Computed values

At the LDA level, Rh3Zn in Pm-3m shows a formation energy of -0.1 eV/atom. At the HSE06 level, IST (In3SbTe2) in I4/mmm shows a volume of 29 Å³/atom. At the SevenNet-0+D3(BJ) (machine-learned potential) level, Lu3ScS4F4 in I4mm shows a bulk modulus of 115 GPa. According to HSE06, CaAg2Ge2 in I4/mmm has a lowest optical phonon at the zone centre (negative if imaginary) of 67.56 cm⁻¹. According to r2SCAN, HfZr2NbN4 in Pmm2 has a volume of 12 Å³/atom. At the PET-MAD-S 1.6 (machine-learned potential) level, NaAgSe in P63/mmc shows a formation energy of -0.7 eV/atom. According to LDA, WTi2Si6 in C222 (remark: doubtful: it includes the strain energy of another functional's geometry) has a formation energy of -0.6 eV/atom. At the PET-MAD-S 1.6 (machine-learned potential) level, InCu in P63/mmc (remark: without LO-TO splitting) shows a highest zone-center phonon frequency of 234 cm-1. At the PBEsol level, CaScPO in Pmma shows a formation energy of -2.2 eV/atom. At the r2SCAN level, Ca3AsIBr2 in P4/mmm shows a formation energy of -2.0 eV/atom. According to r2SCAN, Nb4InC2Se in P-6m2 has a lattice constant a of 3.276 Å, a lattice constant c of 13.17 Å, a density of 7.995 g/cm³ and a mean distance to the nearest neighbour of 2.369 Å. At the HSE06 level, MgCd2Se2Te in Cm shows a volume of 30 Å³/atom.